Within HSE06 ΔSCF on r²SCAN+rVV10 geometries, a surface O atom (bonded to Ge, and to Ta of the adsorbate; level with the adsorbate-free surface's top heavy atom) beside the adsorbed product of the step O-H* + Ta(NMe2)5 → O-Ta(NMe2)4* + HNMe2 on Ge(100)-(2×1) slab with one OH at the same end of every dimer in a row and one H at the opposite end (adsorbed at an areal density of 0.78/nm²) (remark: its lab check passed, but had no case like this; the product may have lower forms) is found to have a BE(O 1s) relative to E_vac of the surface prior to adsorption (single-line experimental calibration) of 534.35 eV. Within r²SCAN ΔSCF on r²SCAN+rVV10 geometries, a surface O atom (bonded to 3 Zn, and to Ga of the adsorbate; 1.6 Å below the adsorbate-free surface's top heavy atom) beside reacted GaMe3 (split into C2H6Ga (on F and O) and CH3 (on Zn)) on fluorinated wurtzite ZnO(10-10) with 11.9 F per nm² (adsorbed at an areal density of 0.75/nm²) (remark: its lab check passed, but had no case like this; the surface is metastable, as it has a lower form; other products may be lower) is found to have a BE(O 1s) relative to E_vac of the surface prior to adsorption (single-line experimental calibration) of 537.48 eV, an O 1s CLS relative to the substrate component of 0.31 eV, an initial-state contribution to the O 1s core-level shift relative to the substrate peak of 0.08 eV and an O 1s final-state shift vs. the substrate line of 0.23 eV. Within PBEsol ΔSCF on r²SCAN geometries, an added O atom (bonded to 6 Ti at 2.18 to 2.21 Å; 4.2 Å into the electrode from the electrode's outer plane) at O on N's site (4.2 Å into the electrode from the electrode's outer plane) in a stack of monoclinic HfO2(010) sandwiched between TiN(001) electrodes (remark: atoms' shifts narrowly missed their lab check; one small model of the interface; the stack has a lower, rebuilt form) is found to have an O 1s core-electron binding energy (CEBE) from the Fermi level, with one-line calibration to experiment of 531.39 eV. Within PBEsol ΔSCF on r²SCAN+rVV10 geometries, an O atom (bonded to C and Si; one of 2 alike) of intact adsorbed Si(OEt)4 on clean GaAs(110) slab (adsorbed at an areal density of 0.74/nm²) (remark: its lab check passed, but had no case like this) is found to have a BE(O 1s) relative to E_vac of the surface prior to adsorption (single-line experimental calibration) of 537.86 eV. Within r²SCAN ΔSCF on r²SCAN+rVV10 geometries, a surface O atom (bonded to H and Si, and to Al of the adsorbate; 3.4 Å below the adsorbate-free surface's top heavy atom) beside intact adsorbed AlHMe2 on α-cristobalite SiO2(101) with 2.4 OSiMe3 and 2.4 OH per nm² (coverage 0.61 per nm²) (remark: its lab check passed, but had no case like this; one of several forms of this termination) is found to have a BE(O 1s) relative to E_vac of the surface prior to adsorption (single-line experimental calibration) of 539.01 eV, an O 1s CLS relative to the substrate component of 1.75 eV, an initial-state contribution to the O 1s core-level shift relative to the substrate peak of 1.52 eV and an O 1s final-state shift vs. the substrate line of 0.23 eV. Within PBEsol ΔSCF on r²SCAN+rVV10 geometries, a surface O atom (bonded to Ga and In, and to Hf of the adsorbate; 0.3 Å below the adsorbate-free surface's top heavy atom) beside the adsorbed product of the step O-Hf(NEtMe)3* + H2O → O-Hf(NEtMe)2(OH)* + HNEtMe (earlier: Hf(NEtMe)4 binds at O-H and loses NEtMe as HNEtMe) on InGaZnO4 (amorphous, 6.9 surface OH per nm²) (adsorbed at an areal density of 0.86/nm²) (remark: its lab check passed, but had no case like this; one small patch, and a learned potential made the glass; the surface is metastable, as it has a lower form; the product may have lower forms) is found to have a BE(O 1s) relative to E_vac of the surface prior to adsorption (single-line experimental calibration) of 535.06 eV and an O 1s CLS relative to the substrate component of 0.41 eV. An O atom (bonded to Ru, and to 2 Hf of the surface; one of 2 alike) of intact adsorbed RuO4 on bare monoclinic HfO2(001) (coverage 0.95 per nm²) was studied in r²SCAN ΔSCF on r²SCAN+rVV10 geometries (remark: its lab check passed, but had no case like this; the surface is metastable, as it has a lower form; a bond of the surface opens), where its BE(O 1s) relative to E_vac of the surface prior to adsorption (single-line experimental calibration) equals 536.49 eV, its O 1s CLS relative to the substrate component equals 0.44 eV, its initial-state contribution to the O 1s core-level shift relative to the substrate peak equals 0.73 eV and its O 1s final-state shift vs. the substrate line equals -0.29 eV. Within HSE06 ΔSCF on r²SCAN+rVV10 geometries, an O atom (bonded to Mo; accepting an H bond from S; one of 2 alike) of intact adsorbed MoO2Cl2 on sphalerite-type ZnS(110) with one H2S for each top-layer Zn, one third of them dissociated into SH and H (adsorbed at an areal density of 0.82/nm²) (remark: its lab check passed, but had no case like this; the surface is metastable, as it has a lower form; less sure, as electrons probably drifted into a level that the hole pulls down) is found to have a BE(O 1s) relative to E_vac of the surface prior to adsorption (single-line experimental calibration) of 535.89 eV. An O atom (bonded to 4 Hf at 2.15 to 2.74 Å; 2.0 Å from the defect's centre; 3.9 Å into the monoclinic HfO2(010) from the electrode's outer plane) at an O vacancy (4.4 Å into the monoclinic HfO2(010) from the electrode's outer plane) in a stack of m-HfO2(010) sandwiched by W(110) electrodes was studied in LAK ΔSCF on r²SCAN geometries (remark: atoms' shifts narrowly missed their lab check; one small model of the interface; a lower structure may be missing; the oxide's binding energies are probably too high), where its O 1s core-electron binding energy (CEBE) from the Fermi level, with one-line calibration to experiment equals 531.32 eV. Within RPBE ΔSCF on r²SCAN+rVV10 geometries, an O atom (bonded to C, and to Si and Ti of the surface) of intact adsorbed HCHO on clean C54-TiSi2(001) slab (adsorbed at an areal density of 0.64/nm²) (remark: its lab check passed, but had no case like this; the thin slab distorts; the surface is metastable, as it has a lower form) is found to have an E_B(O 1s) (E_F = 0, calibrated to one experimental line) of 531.90 eV. An O atom (bonded to 2 Si of the surface) of adsorbed atomic O on amorphous Si3N4 with 4.3 F and 4.3 NH per nm² (coverage 0.86 per nm²) was studied in HSE06 ΔSCF on r²SCAN+rVV10 geometries (remark: its lab check passed, but had no case like this; one small patch, and a learned potential made the glass; the surface is metastable, as it has a lower form; a bond of the surface opens), where its BE(O 1s) relative to E_vac of the surface prior to adsorption (single-line experimental calibration) equals 537.25 eV. An O atom (bonded to H and C; donating an H bond to O) of intact adsorbed hexafluoroacetylacetone (enol) on amorphous Si2N2O with 1.7 NH2, 3.4 OH and 3.4 NH per nm² (coverage 0.85 per nm²) was studied in r²SCAN ΔSCF on r²SCAN+rVV10 geometries (remark: its lab check passed, but had no case like this; one small patch, and a learned potential made the glass; the surface is metastable, as it has a lower form; at best metastable, as a reacted form is lower), where its BE(O 1s) relative to E_vac of the surface prior to adsorption (single-line experimental calibration) equals 537.79 eV, its O 1s CLS relative to the substrate component equals 1.44 eV, its initial-state contribution to the O 1s core-level shift relative to the substrate peak equals 0.80 eV and its O 1s final-state shift vs. the substrate line equals 0.64 eV. An O atom (bonded to H and C; donating an H bond to O) of intact adsorbed acetylacetone (enol) on hydroxylated α-Al2O3(1-102) surface with 4.1 terminal and 4.1 bridging OH groups per nm² (adsorbed at an areal density of 0.82/nm²) was studied in r²SCAN ΔSCF on r²SCAN+rVV10 geometries (remark: at best metastable, as a reacted form is lower), where its BE(O 1s) relative to E_vac of the surface prior to adsorption (single-line experimental calibration) equals 538.26 eV, its O 1s CLS relative to the substrate component equals 2.44 eV, its initial-state contribution to the O 1s core-level shift relative to the substrate peak equals 2.21 eV and its O 1s final-state shift vs. the substrate line equals 0.23 eV. Within r²SCAN ΔSCF on r²SCAN+rVV10 geometries, a surface O atom (bonded to H and 2 Zr, and to Co of the adsorbate; donating an H bond to O; 0.3 Å below the adsorbate-free surface's top heavy atom) beside reacted dicobalt hexacarbonyl tert-butylacetylene (rearranged) on OH-terminated m-ZrO2(-111) (4.5 bridging OH nm⁻²) (adsorbed at an areal density of 0.75/nm²) (remark: its lab check passed, but had no case like this; other products may be lower) is found to have a BE(O 1s) relative to E_vac of the surface prior to adsorption (single-line experimental calibration) of 536.37 eV, an O 1s CLS relative to the substrate component of 1.71 eV, an initial-state contribution to the O 1s core-level shift relative to the substrate peak of 1.16 eV and an O 1s final-state shift vs. the substrate line of 0.55 eV. Within r²SCAN ΔSCF on r²SCAN+rVV10 geometries, an O atom (bonded to C and Si, and to Ti of the surface; one of 2 alike) of intact adsorbed Si(nPr)(OMe)3 on hydroxylated anatase TiO2(001) surface (4.7 terminal OH/nm²) (adsorbed at an areal density of 0.78/nm²) (remark: its lab check passed, but had no case like this; the real surface's full reconstruction is left out) is found to have a BE(O 1s) relative to E_vac of the surface prior to adsorption (single-line experimental calibration) of 537.63 eV, an O 1s CLS relative to the substrate component of 1.98 eV, an initial-state contribution to the O 1s core-level shift relative to the substrate peak of 0.61 eV and an O 1s final-state shift vs. the substrate line of 1.37 eV. An O atom (bonded to C and Si; one of 3 alike) of intact adsorbed Si(OEt)4 on bare Cu(111) surface (adsorbed at an areal density of 0.67/nm²) was studied in r²SCAN ΔSCF on r²SCAN+rVV10 geometries (remark: its lab check passed, but had no case like this), where its E_B(O 1s) (E_F = 0, calibrated to one experimental line) equals 532.70 eV. Within HSE06 ΔSCF on r²SCAN+rVV10 geometries, a surface O atom (bonded to H and Ta, and to Al of the adsorbate; 1.0 Å below the adsorbate-free surface's top heavy atom) beside the adsorbed product of the step O-AlMe(OiPr)* + H2O → O-Al(OH)(OiPr)* + CH4 (earlier: AlMe2(OiPr) monomer binds at O-H and loses Me as CH4) on Ta2O5 (amorphous, 4.7 surface OH per nm²) (adsorbed at an areal density of 0.79/nm²) (remark: its lab check passed, but had no case like this; one small patch, and a learned potential made the glass; the surface is metastable, as it has a lower form; the product may have lower forms) is found to have a BE(O 1s) relative to E_vac of the surface prior to adsorption (single-line experimental calibration) of 537.06 eV and an O 1s CLS relative to the substrate component of 1.74 eV. A surface O atom (bonded to 3 La, and to In of the adsorbate; 0.8 Å below the adsorbate-free surface's top heavy atom) beside the adsorbed product of the step O-H* + InMe3 → O-InMe2* + CH4 on hydroxylated hexagonal La2O3(0001), with 10.0 OH per nm² (coverage 0.83 per nm²) was studied in HSE06 ΔSCF on r²SCAN+rVV10 geometries (remark: its lab check passed, but had no case like this; one of several forms of this termination; the surface is metastable, as it has a lower form; the product may have lower forms; a little less sure, as it converged slowly), where its BE(O 1s) relative to E_vac of the surface prior to adsorption (single-line experimental calibration) equals 532.60 eV. An O atom (in CH2O; bonded to C, and to 3 Co of the surface) of the adsorbed product of the step OMe* → H2C=O* + H* (earlier: OMe is adsorbed alone) on bare Co(0001) surface (adsorbed at an areal density of 1.19/nm²) was studied in RPBE ΔSCF on r²SCAN+rVV10 geometries (remark: the product may have lower forms), where its E_B(O 1s) (E_F = 0, calibrated to one experimental line) equals 531.35 eV. Within HSE06 ΔSCF on r²SCAN+rVV10 geometries, an O atom (in CH3O; bonded to C, and to C of the surface) of reacted MeOH (split into CH3O (on C) and H (on C)) on bare diamond(100), with symmetric dimers (2×1) (coverage 0.99 per nm²) (remark: other products may be lower) is found to have a BE(O 1s) relative to E_vac of the surface prior to adsorption (single-line experimental calibration) of 538.07 eV. Within PBEsol ΔSCF on r²SCAN+rVV10 geometries, a surface O atom (bonded to Ga, and to Ta of the adsorbate; level with the adsorbate-free surface's top heavy atom) beside reacted TaCl5 (split into Cl4Ta (on Ga and O) and Cl (on Ga)) on beta-Ga2O3 (010) (clean surface) (adsorbed at an areal density of 0.73/nm²) (remark: its lab check passed, but had no case like this; the surface is metastable, as it has a lower form; other products may be lower) is found to have a BE(O 1s) relative to E_vac of the surface prior to adsorption (single-line experimental calibration) of 536.60 eV and an O 1s CLS relative to the substrate component of 0.18 eV. Within r²SCAN ΔSCF on r²SCAN+rVV10 geometries, an O atom (bonded to W) of intact adsorbed WOCl4 on Ir(111), with a quarter layer of O in fcc hollows (2×2) (coverage 0.98 per nm²) (remark: its lab check passed, but had no case like this; partly dissociated, with a bond stretched by over 18%; at best metastable, as a reacted form is lower; a bond of the surface opens) is found to have an E_B(O 1s) (E_F = 0, calibrated to one experimental line) of 529.82 eV. An O atom (in C12H10Co2O6; bonded to C, and to 2 Mo of the surface) of reacted dicobalt hexacarbonyl tert-butylacetylene (rearranged) on Mo(110), with half a layer of O in threefold hollows (2×1) (coverage 0.55 per nm²) was studied in r²SCAN ΔSCF on r²SCAN+rVV10 geometries (remark: its lab check passed, but had no case like this; other products may be lower), where its E_B(O 1s) (E_F = 0, calibrated to one experimental line) equals 531.51 eV. An O atom (in C9H21O3Ti; bonded to C and Ti) of the adsorbed product of the step O-H* + Ti(OiPr)4 → O-Ti(OiPr)3* + iPrOH on bixbyite (Ia-3) In2O3 with a hydroxylated (111) face carrying bridging OH at an areal density of 3.4 nm⁻² (adsorbed at an areal density of 0.56/nm²) was studied in HSE06 ΔSCF on r²SCAN+rVV10 geometries (remark: its lab check passed, but had no case like this; the product may have lower forms), where its BE(O 1s) relative to E_vac of the surface prior to adsorption (single-line experimental calibration) equals 536.08 eV and its O 1s CLS relative to the substrate component equals 2.26 eV. A surface O atom (bonded to Al, and to B of the adsorbate; 0.1 Å below the adsorbate-free surface's top heavy atom) beside intact adsorbed BCl3 on AlN(10-10) with coadsorbed OH and H, one on each first-layer Al and N atom, respectively (adsorbed at an areal density of 1.08/nm²) was studied in PBEsol ΔSCF on r²SCAN+rVV10 geometries (remark: its lab check passed, but had no case like this; the surface is metastable, as it has a lower form; a bond of the surface opens), where its BE(O 1s) relative to E_vac of the surface prior to adsorption (single-line experimental calibration) equals 535.52 eV. Within RPBE ΔSCF on r²SCAN+rVV10 geometries, an O atom (bonded to C and Al, and to Al of the surface) of intact adsorbed AlMe2(OiPr) on bare Al(111) surface (adsorbed at an areal density of 0.91/nm²) (remark: its lab check passed, but had no case like this) is found to have an E_B(O 1s) (E_F = 0, calibrated to one experimental line) of 532.13 eV. An O atom (bonded to 4 Hf at 2.11 to 2.37 Å; 3.7 Å from the defect's centre; 4.3 Å into the monoclinic HfO2(001) from the electrode's outer plane) at H on O's site (1.6 Å into the monoclinic HfO2(001) from the electrode's outer plane) in a stack of monoclinic HfO2(001) between Ti3AlC(001) electrodes was studied in r²SCAN ΔSCF (remark: atoms' shifts narrowly missed their lab check; one small model of the interface; the stack's own moments are left out; the oxide's binding energies are probably too high), where its O 1s core-electron binding energy (CEBE) from the Fermi level, with one-line calibration to experiment equals 531.69 eV. Within PBEsol ΔSCF on r²SCAN+rVV10 geometries, a surface O atom (bonded to 2 Cu, and to Si of the adsorbate; level with the adsorbate-free surface's top heavy atom) beside reacted SiH2(NEt2)2 (split into C8H21N2Si (on Cu and O) and H (on Cu)) on bare Cu2O(111) (coverage 0.81 per nm²) (remark: its lab check passed, but had no case like this; another termination may be more stable; the surface is metastable, as it has a lower form; includes a rearrangement of the slab; other products may be lower) is found to have a BE(O 1s) relative to E_vac of the surface prior to adsorption (single-line experimental calibration) of 536.43 eV and an O 1s CLS relative to the substrate component of 0.43 eV.